Crystal  Space group  Case  Method  Mean-field Curie temperature from disordered local moments [K]
tetragonal CaGd3Y4N8  I4/mmm  transition: Curie  r²SCAN disordered spins  258